Calculated properties

Within r²SCAN+rVV10, a 4-atom Sn cluster on a free monolayer of MoS2, with one top S in 16 missing (unreacted with the surface) (remark: this method missed its lab check; the program warned about an electronic state; the flat form isn't level) is found to have a heaped or upright minus flat-lying energy difference of 0.16 eV.

Within DFT-PBEsol, Zn_6 on clean Si(100)-p(2×2) with buckled dimers (unreacted with the surface) (remark: the same calculation in r2SCAN+rVV10 missed its lab check) is found to have a heaped or upright minus flat-lying energy difference of 1.38 eV.

Within DFT-PBEsol, Sn_5 on clean Ge(100)-p(2×2) with buckled dimers (unreacted with the surface) (remark: the same calculation in r2SCAN+rVV10 missed its lab check; the flat form isn't level) is found to have a heaped or upright minus flat-lying energy difference of 0.81 eV.

a 4-atom Re cluster on Ag(111) (unreacted with the surface) was studied in RPBE (remark: the same calculation in r2SCAN+rVV10 missed its lab check), where its heaped or upright minus flat-lying energy difference equals 0.49 eV.

Within rev-vdW-DF2, Sb_4 on ML 1T-HfS2 (unreacted with the surface) (remark: the same calculation in r2SCAN+rVV10 missed its lab check; the flat form isn't level) is found to have a heaped or upright minus flat-lying energy difference of -1.54 eV.

Within r²SCAN+rVV10, adsorbed Mn cluster of size n = 4 on Pt(111) (unreacted with the surface) (remark: this method missed its lab check) is found to have a heaped or upright minus flat-lying energy difference of 2.22 eV.

In_4 on ML 1T-SnS2 (unreacted with the surface) was studied in DFT-PBEsol (remark: the same calculation in r2SCAN+rVV10 missed its lab check), where its heaped or upright minus flat-lying energy difference equals 0.24 eV.

a 4-atom Ir cluster on bare monoclinic WO3(001) (unreacted with the surface) was studied in HSE06+D3(BJ)//r²SCAN+rVV10 (remark: the same calculation in r2SCAN+rVV10 missed its lab check; the program warned about an electronic state), where its heaped or upright minus flat-lying energy difference equals 0.70 eV.